formula; symmetry; case; method; remark; result; experimental value
orthorhombic SrGa₂B₂O₇; Cmcm, No. 63; (1 1 1)-oriented surface, outermost layer half a plane of O, subsurface GaB, O, half a plane of O and O, from the bulk band edges; DFT-HSE06; -; ionization energy 8.96 eV; -
IrAs3; Im-3; -; r2SCAN with HSE06 band edges; -; "p type limit above valence band -1.51 eV; n type limit below conduction band -0.26 eV"; -
fcc copper; -; (1 1 1)-oriented surface, outermost layer Cu, subsurface Cu; DFT-r2SCAN; -; surface energy 1.59 J/m2; Cu (Fm-3m): mean surface energy = 1.73 J/m² (at high temperature, zero creep)
Li3BO3; P21/c; Cl on O's site, site 4e at 0.14 0.17 0.72; r2SCAN with HSE06 band edges; -; "transition level above valence band (+1/-1) 4.73 eV; transition level below conduction band (+1/-1) 2.54 eV"; -
β-TiCu₃; -; (1 0 0)-oriented surface, outermost layer TiCu₃, subsurface TiCu₃; DFT-r2SCAN; -; tensile surface stress averaged over directions 2.0 N/m; -
orthorhombic CuInZrSe₃; Cmcm, No. 63; Se vacancy, 8f site at (0, 0.37, 0.05), most favorable growth conditions for the defect; r2SCAN with HSE06 band edges; further charges may be stable; "formation energy with Fermi level at valence band top (charge +2) 0.80 eV; formation energy with Fermi level at valence band top (charge +1) 1.35 eV; formation energy with Fermi level at valence band top (charge 0) 1.73 eV"; -
cubic Ti₃Zn₂O; P4₁32, No. 213; (1 0 0)-oriented surface, outermost layer Ti, subsurface Zn; DFT-r2SCAN; -; work function 3.70 eV; -
L12 Ni₃Ge; -; (1 1 0)-oriented surface, outermost layer NiGe, subsurface 2 Ni; DFT-r2SCAN; -; work function 4.60 eV; -